Calculations on a Zn atom (neighbours O at 1.97, 1.99, 2.01, 2.09 and 2.30 Å; nearest metal Ga at 2.95 Å; 2.18 Å from the defect) at interstitial H (charge +1; as a hydroxyl; nearest metals Zn at 2.2 Å, Zn at 2.4 Å, Zn at 2.7 Å, In at 2.7 Å and In at 2.9 Å) in amorphous InGaZnO4 with LAK on r2SCAN geometries (remark: such values missed their lab check; a learned potential made the glass) yield a ⁶⁷Zn quadrupolar coupling constant C_Q of 20.7 MHz and an electric-field-gradient (EFG) asymmetry η of 0.36.